Computed values

tetragonal zinc carbodiimide (I-42d); r²SCAN; lowest zone-centre optic mode frequency (negative when imaginary): 57.33 cm^-1
BaLa (P-6m2); BLYP; lowest zone-centre optic mode frequency (negative when imaginary): 36.20 cm^-1
In4AlPAs4 (R3m), -3% uniaxial strain along [11-20], other dimensions held; r²SCAN; lowest zone-centre optic mode frequency (negative when imaginary): 33.82 cm^-1
tetragonal SrCuO2, uniaxial [100] strain of +2.25%; r²SCAN; lowest zone-centre optic mode frequency (negative when imaginary): 150.9 cm^-1
monoclinic In3AsS2Se4 (Cm), at the lattice parameters of Sb3AsS2Se4; MACE-MPA-0+D3(BJ) (machine-learned potential); lowest zone-centre optic mode frequency (negative when imaginary): -31.03 cm^-1
rhombohedral Re4S4Te3Se (R3m), +1% biaxial strain parallel to (0001); PET-OMat-S (machine-learned potential); lowest zone-centre optic mode frequency (negative when imaginary): 95.92 cm^-1
tetragonal Ta2V2WFe (P4mm); r²SCAN (remark: doubtful); lowest zone-centre optic mode frequency (negative when imaginary): 69.24 cm^-1
orthorhombic MgZnSnO4 (Imma); rigid-ion Morse (force field); lowest zone-centre optic mode frequency (negative when imaginary): 130.9 cm^-1
orthorhombic Ca2PF (Pmmn), +3% biaxial strain parallel to (001); MACE-MPA-0 (machine-learned potential); lowest zone-centre optic mode frequency (negative when imaginary): 80.42 cm^-1
rhombohedral AgAsO3 (R-3); GGA-PBEsol; lowest zone-centre optic mode frequency (negative when imaginary): 78.61 cm^-1; lattice thermal conductivity (κxx + κyy + κzz)/3 at room temperature: 2.769 W/m-K; in-plane (⊥ c) lattice thermal conductivity at room temperature: 3.676 W/m-K; c-axis lattice thermal conductivity at room temperature: 0.956 W/m-K; isotropic average of the lattice thermal conductivity tensor at room temperature in the absence of isotopic disorder: 2.775 W/m-K
tetragonal Ba2IrZnN (P4/mmm), uniaxial [110] strain of +1%; rev-vdW-DF2; lowest zone-centre optic mode frequency (negative when imaginary): 17.71 cm^-1
tetragonal Ni2Cu2Al (I4/mmm), +1% biaxial strain parallel to (001); PET-OMat-S (machine-learned potential); lowest zone-centre optic mode frequency (negative when imaginary): 155.6 cm^-1
PbO2 (I4/m), -4.5% uniaxial strain along [110], other dimensions held; r²SCAN; lowest zone-centre optic mode frequency (negative when imaginary): 43.11 cm^-1
Ta2WSiC4 (P3m1), +0.8% biaxial strain in the (0001) plane; MACE-MPA-0 (machine-learned potential); lowest zone-centre optic mode frequency (negative when imaginary): 51.64 cm^-1
tetragonal TaVIr6Al4 (I4/mmm); HSE; lowest zone-centre optic mode frequency (negative when imaginary): 86.13 cm^-1
triclinic MgZn2In2Se6 (P1), -1% biaxial strain parallel to (100); MACE-MPA-0 (machine-learned potential); lowest zone-centre optic mode frequency (negative when imaginary): 44.59 cm^-1
tetragonal Pb2Fe2OS2F2 (I4/mmm); PET-OMat-S (machine-learned potential); lowest zone-centre optic mode frequency (negative when imaginary): 33.05 cm^-1
rhombohedral BaRh2As (R-3m); HSE; lowest zone-centre optic mode frequency (negative when imaginary): 49.51 cm^-1
In2Ga3AlAs6 (Pmm2); GGA-PBEsol; lowest zone-centre optic mode frequency (negative when imaginary): 44.73 cm^-1; lattice thermal conductivity (κxx + κyy + κzz)/3 at room temperature: 14.78 W/m-K; isotropic average of the lattice thermal conductivity tensor at room temperature in the absence of isotopic disorder: 14.86 W/m-K
monoclinic MgPb3SeSTe2 (Pm); GGA-PBEsol; lowest zone-centre optic mode frequency (negative when imaginary): 26.86 cm^-1
HgInPTe (R3m), +3% biaxial strain in the (10-10) plane; GGA-PBEsol; lowest zone-centre optic mode frequency (negative when imaginary): 32.94 cm^-1
tetragonal PdAuAgIn (I-4m2), -1.2% biaxial strain parallel to (100); r²SCAN; lowest zone-centre optic mode frequency (negative when imaginary): 89.51 cm^-1
orthorhombic ZrInSb2 (Amm2); PET-OMat-S (machine-learned potential); lowest zone-centre optic mode frequency (negative when imaginary): 50.75 cm^-1
trigonal Ga2BP3 (P3m1); r²SCAN; lowest zone-centre optic mode frequency (negative when imaginary): 80.46 cm^-1; lattice thermal conductivity (κxx + κyy + κzz)/3 at room temperature: 30.23 W/m-K; in-plane (⊥ c) lattice thermal conductivity at room temperature: 29.31 W/m-K; c-axis lattice thermal conductivity at room temperature: 32.09 W/m-K; isotropic average of the lattice thermal conductivity tensor at room temperature in the absence of isotopic disorder: 31.81 W/m-K